Q: What does PET-OMat-S (machine-learned potential) give for ordered Hg₀.₂Cd₀.₆Zn₀.₂Te (R3m)?
A: The volume is 35 Å³ per atom.

Q: What does r2SCAN-L give for BaAu₂BAs (I4mm)?
A: The volume is 24 Å³ per atom.

Task: estimate the SevenNet-0 (machine-learned potential) result for intermetallic Ag₂Pd₃Zn (P4/mmm).
Answer: volume 16 Å³ per atom

Q: What does HISS give for PbMgSnTe3 (Imm2)?
A: The volume is 31 Å³ per atom.

Task: estimate the GGA-PBEsol result for PbSi4C5 (R3m).
Answer: volume 12 Å³ per atom

Task: estimate the GGA-PBEsol result for TiTaGaC (P-3m1) (-3% biaxial strain in the (0001) plane).
Answer: volume 13 Å³ per atom

Task: estimate the GGA-PBEsol result for Bi3FeO (Pm-3m) (remark: not the ground state).
Answer: volume 22 Å³ per atom

Q: What does GGA-PBEsol give for Ba₃Sr₃Te₂Se₄ (C2)?
A: The volume is 35 Å³ per atom.

Task: estimate the PET-OMat-S (machine-learned potential) result for Ba₂TeCl₂ (P-3m1).
Answer: volume 38 Å³ per atom

Q: What does r²SCAN give for indium gallium phosphide (In₂GaP₃) (Cmc2₁)?
A: The volume is 24 Å³ per atom.

Task: estimate the GGA-PBEsol result for SrCu2Sn2 (C2/m) (+1% uniaxial strain along [001]).
Answer: volume 22 Å³ per atom

Task: estimate the r²SCAN result for barium gallium silicide (Ba₂Ga₃Si) (P6/mmm).
Answer: volume 28 Å³ per atom